Calculated properties

| compound | symmetry | system | method | remark | result |
|---|---|---|---|---|---|
| Rb4In2SnTa2O12 | P-3m1 | - | r2SCAN | - | ionisation energy of a hydrogen-like donor 24.0 meV; effective donor Bohr radius aD 15.9 Å; static permittivity εs in the screened Coulomb potential of a point charge 18.6 |
| SiTeS | P21/c | (100)-oriented surface | r²SCAN+rVV10 | - | VBM depth below vacuum 5.52 eV |
| ScBO | P-3m1 | - | r²SCAN+rVV10 | - | net magnetization 0.00 Bohr magnetons per atom |
| Sc3AsTe | Pnma | - | PBEsol | - | net magnetization 0.00 Bohr magnetons per atom |
| Ti2ReN4 | P4/nmm | (001) surface | PBEsol | - | surface energy 0.83 J/m² |
| Mg3In2Sn3As8 (magnesium indium tin arsenide) | P-42m | (211)-oriented surface | r²SCAN+rVV10 | perhaps lowered by a distortion | surface energy 0.81 J/m² |
| CsAgI2 (cesium silver iodide) | Cmcm | - | r²SCAN+rVV10 | - | shear modulus 7 GPa; Young's modulus 18 GPa |
| HfNi4As2 (hafnium nickel arsenide) | P42/mnm | (221)-oriented surface, ISPIN = 1 | r2SCAN | - | surface energy 1.53 J/m² |
| GaAl2GeSiAs3 | R3m | (11-20) surface | r2SCAN | - | VBM depth below vacuum 5.19 eV |
| Ni2Pt2Zn3Ge (nickel platinum zinc germanide) | P4/mmm | (110)-oriented surface, ISPIN = 1 | r2SCAN | - | surface energy 1.37 J/m² |
| SrRu2O8 (strontium ruthenium oxide) | I-4 | - | r2SCAN | - | highest magnetic moment on any atom 0.39 Bohr magnetons; μ0M 0.13 T; min(E_non-FM) − EFM 4 meV per magnetic atom |
| Ca2Hf9P12 | C2/m | (001) surface | r2SCAN | - | surface energy 0.91 J/m² |
| Rb2NaYH6 (rubidium sodium yttrium hydride) | Fm-3m | - | r2SCAN | - | shear modulus 15 GPa; Young's modulus 35 GPa |
| Sr2PbBi2Si3O12 | P-1 | (1-10)-oriented surface, against: InP | band alignment (HSE06, as a correction to r²SCAN) | a learned potential puts a cut that couldn't be used 0.16 J/m² lower | HSE06 conduction band offset relative to InP 2.34 eV; HSE06 VBO for holes coming from InP 0.19 eV; minimum carrier injection barrier from InP at the lowest-energy surface in HSE06 0.19 eV |
| Ag2CdSnSe2S2 | Pc | - | r²SCAN+rVV10 | - | shear modulus 12 GPa; Young's modulus 33 GPa |
| Mg2IrGa intermetallic | P63/mmc | - | r²SCAN+rVV10 | - | shear modulus 45 GPa; Young's modulus 117 GPa |